Calculated properties

We ran optB88-vdW//rev-vdW-DF2 on the reaction Mo(C6H6)(CO)3(g) → Mo(s) + C6H6(g) + 3 CO(g) (remark: this method missed its lab check, putting depositions too far uphill) and found that its electronic contribution to the reaction energy is 2.28 eV, its Gibbs free energy change at 200 °C for gaseous reactants and products each at 1 bar is 0.02 eV, its Gibbs free energy change at 300 °C for gaseous reactants and products each at 1 bar is -0.41 eV and its Gibbs free energy change at 400 °C for gaseous reactants and products each at 1 bar is -0.84 eV.
When the reaction Ru(CH3)Cp(CO)2(g) + 14 H2O(g) → Ru(s) + 8 CO2(g) + 18 H2(g) is calculated with rev-vdW-DF2 (remark: this method missed its lab check, putting depositions too far uphill), the electronic contribution to the reaction energy is 5.32 eV, the Gibbs free energy change at 200 °C for gaseous reactants and products each at 1 bar is -3.19 eV, the Gibbs free energy change at 300 °C for gaseous reactants and products each at 1 bar is -4.31 eV and the Gibbs free energy change at 400 °C for gaseous reactants and products each at 1 bar is -5.48 eV.